orthorhombic GaIn₃TeSe₃ (Pmn2₁, no. 31), neutral Se-on-Ga antisite (SeGa), relative to the pure elements, supercell of 32 atoms by OFR2 (remark: doubtful: it includes the strain energy of another functional's geometry) → defect formation energy 1.9 eV
tetragonal CuAg₂SiS₄ (I-4, no. 82), Co replacing Cu (CoCu), 1 in every 4 substituted by DFT-LDA (remark: doubtful: it includes the strain energy of another functional's geometry) → substitution energy -0.1 eV
HgAsP (R3m), (11-20) surface, 3.5 Å film by optB88-vdW → density of states within about 0.2 eV of the Fermi level 0.408 states/eV per atom
tetragonal AlGa₈Sc₂ (P4/mmm, no. 123) by MGGAC → density of states within about 0.4 eV of the Fermi level 0.325 states/eV per atom
orthorhombic Co₂Sc₇S₂(010) surface (Imm2, no. 44), 13.5 Å thick film by GGA-PBEsol → computed band gap 0.0 eV
tetragonal Ag₃Mg₄ (I4/mmm, no. 139) by MACE-MPA-0 (machine-learned potential) → elastic constant C44 40.70 GPa, Poisson's ratio (Hill average) 0.328, longitudinal speed of sound in a polycrystal 3.855 km/s, transverse speed of sound in a polycrystal 1.950 km/s, elastic Debye temperature 243.6 K
monoclinic Al₂Sr₃As₄ (C2/c, no. 15), Pb replacing Al (PbAl), 1 in every 8 substituted by MS-PBEl → computed widest gap near the Fermi level 0.507 eV, computed gap between filled and empty levels 0.072 eV
cubic Al₂Rh₆B (Fm-3m, no. 225), In replacing Al (InAl), 1 in every 8 substituted by HSE → substitution energy 1.0 eV
orthorhombic Sn₂Pb₄S₂TeSe₃ (Amm2, no. 38) by HSE → mean distance from Te to its 6 nearest neighbours 3.195 Å
cubic AuPdLaCa(110) surface (F-43m, no. 216), 7.6 Å thick film by rMS-RPBEl → density of states within about 0.2 eV of the Fermi level 0.727 states/eV per atom
In4As3Sb (P-4m2), neutral Sb vacancy, 32-atom cell by r²SCAN → computed gap between filled and empty levels 0.000 eV
monoclinic NbBi₂NaO₆(010) surface (P2₁/c, no. 14), 6.0 Å thick film by GAM → electron affinity 2.8 eV
trigonal Sc₂H₂ClBr₃ (P3m1, no. 156), Se replacing Br (SeBr) (site 3 of 3), 1 in every 12 substituted by optB88-vdW (remark: doubtful: it includes the strain energy of another functional's geometry) → substitution energy 2.7 eV
D022 VPt3 (I4/mmm), Fe substituting for V, 1 in 9 by r²SCAN → lattice constant a 3.866 Å, lattice constant c 7.881 Å, mean distance from the doped site to its 12 nearest neighbours 2.764 Å, change in volume per atom -0.067 %
tetragonal Al₄Ta₂Sc (I4/mmm, no. 139), Zr replacing Ta (ZrTa), 1 in every 8 substituted by PET-OMAD-S (machine-learned potential) → substitution energy -0.1 eV
orthorhombic Al₃Au₂PtZr₂Hf (Amm2, no. 38), Cu replacing Au (CuAu), 1 in every 8 substituted by r²SCAN+rVV10 → substitution energy 0.8 eV
orthorhombic BiSnAu₂(100) surface (Pmmn, no. 59), 6.6 Å thick film by HSE (remark: doubtful: it includes the strain energy of another functional's geometry) → surface energy 0.6 J/m2
BiSe2 (C2/m), sheet, 1 layer by SevenNet-0+D3(BJ) (machine-learned potential) → cleavage energy 0.6 J/m2
orthorhombic Al₂In₃P₃As₂(100) surface (Imm2, no. 44), 4.1 Å thick film by r²SCAN → electron affinity 3.5 eV
triclinic Hg₂SnCs₂Te₄ (P-1, no. 2), neutral Hg vacancy (VHg), 36 atoms per supercell by TASK (remark: doubtful: a reported test of magnetic order or of stability may not show what is said of it) → computed widest gap near the Fermi level 0.894 eV, computed gap between filled and empty levels 0.287 eV
tetragonal Zn₄Cu₂La(101) surface (I4/mmm, no. 139), 12.1 Å thick film by MS-B86bl → density of states within about 0.2 eV of the Fermi level 0.488 states/eV per atom
Na2TiNi2S4 (C2/m) by GGA-PBEsol → volume 16 Å³/atom
tetragonal Ga₄CuPt(101) surface (P4/mmm, no. 123), 6.7 Å thick film by r²SCAN+SOC → density of states within about 0.2 eV of the Fermi level 0.276 states/eV per atom
tetragonal NiCoRu(100) surface (I4mm, no. 107), 10.2 Å thick film by HSE03 → density of states within about 0.2 eV of the Fermi level 0.407 states/eV per atom, spin polarisation near the Fermi level -32.15 %, largest spin moment on one atom 2.322 μB